Compound  Symmetry  System  Functional  Calculated band gap [eV]
HfTi3O8  P2, #3  +2% equibiaxial strain in (001)  DFT-PBE  2.7
InBN2  R3m, #160  -  GW (G0W0 from PBE)  1.6